formula & symmetry & system & functional & remark & result \\
\hline
Ga₆AlN₇ (gallium aluminum nitride) & Cm, #8 & neutral Ga vacancy defect (site 3 of 6), supercell size: 28 atoms, reference: pure elements & DFT (LDA) & doubtful: it includes the strain energy of another functional's geometry & E_f 7.74 eV \\
PdZrMoSe₆ (palladium zirconium molybdenum selenide) & Cm, #8 & neutral B interstitial defect, 27-atom supercell & rVV10 & - & near-Fermi-level density of states (DOS, window half-width ≈ 0.4 eV) 0.333 states/eV per atom \\
Mg-Pd-Ag compound Mg₅PdAg₄ & - & (101)-oriented slab, ~13 Å slab cut parallel to {510} of the cubic parent structure, with Li occupying the outermost Ag sites & DFT (PBEsol) & - & average distance from each atom to its closest neighbor 2.784 Å; thickness excluding van der Waals radii 12.87 Å; nearest-neighbor distance between a substituted site and the rest of the film 2.915 Å \\
Cu-In compound Cu₇In & Fm-3m, #225 & neutral In vacancy defect, supercell of 32 atoms, under indium-rich conditions & DFT (LDA) & doubtful: it includes the strain energy of another functional's geometry & E_f 1.59 eV \\
Ru-Co-Ni compound RuCo₃Ni₃ & R3m, #160 & (11-20) face, slab thickness = 5.0 Å & DFT (PBEsol) & - & calculated E_gap 0.00 eV \\
(010)-oriented ordered Mg₀.₅Cd₀.₅Se surface & Cm, #8 & slab thickness = 10.6 Å & DFT (r2SCAN) & - & calculated E_gap 2.44 eV \\
CdZn₂Te₃ (cadmium zinc telluride) & C222₁, #20 & neutral Te vacancy defect (next to 2 Cd and 2 Zn), 24-atom supercell & DFT (LDA) & - & calculated largest spacing between adjacent energy levels near the Fermi level 1.181 eV; calculated energy separation between the highest filled and lowest empty states 1.181 eV \\
pyrite-type iridium(IV) oxide & - & - & DFT (r2SCAN) & - & near-Fermi-level density of states (DOS, window half-width ≈ 0.4 eV) 0.612 states/eV per atom \\